DFT results

Compound  Space group  Theory  Remark  Result
rhombohedral ZrS2  R-3m  r2SCAN + SOC  The undoped crystal's own electrons and holes change the coefficient by 10 μV/K or more up to 10¹⁸ per cm³ at 900 K, and the second set's often at heavier doping and lower temperature too. Those values hang on the gap, and on giving electrons and holes the same relaxation time. r2SCAN usually makes a gap too narrow. HSE06 gives these bands a gap of 1.58 eV  intrinsic σ/τ at 600 K 0.00037 ×10¹⁸ per Ω m s; intrinsic σ/τ at 900 K 0.022 ×10¹⁸ per Ω m s
tetragonal Cu2GaAlSe4  I-4  HSE06 + SOC  -  relaxation-time-normalized electrical conductivity of the undoped crystal parallel to the a axis at 900 K 9.7e-05 ×10¹⁸ per Ω m s; intrinsic c-axis conductivity normalised by the relaxation time τ at 900 K 9.7e-05 ×10¹⁸ per Ω m s